First-principles data

compound, space group, theory, result
Ga5As3Sb2, R3m, PET-MAD-S 1.6+D3(BJ) (machine-learned potential), volume 24.8 Å³ per atom
Au₂GaBS₄, I4̄, GGA-PBEsol, lowest optical phonon at the zone centre (negative if imaginary) -26.35 cm⁻¹